Simulation summary

- Mo9WNb2 (space group Immm): LDA (remark: doubtful: it includes the strain energy of another functional's geometry) energy of mixing from NbMo3 and WMo3 in the Immm structure -3.823 meV/atom